First-principles data

When the elementary step CH2CHCHCCH2* → CH2CCHCCH2* + H* on the Si-terminated (011) surface of PtSi (axes b < a < c) is calculated with optB88-vdW//rev-vdW-DF2 (remark: not checked against measurements), the ΔE_rxn (species adsorbed separately) is 0.59 eV.
We ran rev-vdW-DF2//r2SCAN+rVV10 on the reaction NH2* + BuPO3H2 → O2P(OH)Bu* + NH3 (BuPO3H2 = butylphosphonic acid) on AlN(0001) with a mixed 3:1 NH2:NH3 termination, one group on every top Al atom (A = 1.00 nm² per cell) (remark: not checked against measurements; the polar slab has an unscreened field) and found that its reaction energy between isolated reactants and isolated products is -1.02 eV.
When the reaction Al(CH3)2* + MoOCl4* → Al(CH3)2Cl* + MoOCl3* on Mo(321) is calculated with optB88-vdW//rev-vdW-DF2 (remark: this method puts whole depositions too far uphill), the ΔE_rxn (species adsorbed separately) is -0.97 eV.
When the elementary step AlFI3* → AlFI2* + I* on the Al-terminated (110) surface of γ-TiAl is calculated with optB88-vdW//rev-vdW-DF2 (remark: this method puts whole depositions too far uphill), the ΔE_rxn (species adsorbed separately) is -0.55 eV.
When the reaction B-O + HF → B-F + H-O of one molecule with one B-O bond in borosilicate glass with four B to 15 Si (modelled as Si30B8O72) (at one 1.36 Å bond picked as typical, with the attacked B bonded to 3 O, and the leaving O to 1 B and 1 Si at an angle of 143° to the bond) is calculated with r2SCAN on r2SCAN+rVV10 geometries (remark: the same calculation in r2SCAN+rVV10 missed its lab check on reaction energies; the glass is a bond-switching model), the product-state energy with the free molecule plus empty glass as the zero of energy (negative = more stable) is -0.19 eV.
When the reaction HfCl4 → HfCl3* + Cl* at a full inhibitor layer of pyridine (bound by pyridine → C5H4N* + ½ H2; 4.7 per nm²), less one molecule per cell, on clean W(110) (A = 1.48 nm² per cell) is calculated with rev-vdW-DF2//r2SCAN+rVV10 (remark: not checked against measurements; the inhibitors move aside, over an unknown barrier), the ΔE, separated reactants → adsorbed products is -0.97 eV.
We ran r2SCAN+rVV10 on the reaction RuCpEt(CO)2 → C9H9O2Ru* + H* (by C-H scission; RuCpEt(CO)2 = dicarbonyl(cyclopentadienyl)(ethyl)ruthenium) at a full inhibitor layer of butanethiol (bound by BuSH → C4H9S* + ½ H2; 5.7 per nm²), less one molecule per cell, on clean Ru(0001) (A = 1.57 nm² per cell) (remark: not checked against measurements) and found that its ΔE, separated reactants → adsorbed products is 0.01 eV.
When the decomposition of adsorbed CHNH to adsorbed HCN and adsorbed H on the silicon-terminated (10-11) face of hexagonal MoSi2 is calculated with r2SCAN+rVV10//rev-vdW-DF2 (remark: not checked against measurements), the ΔE_rxn (species adsorbed separately) is -0.07 eV.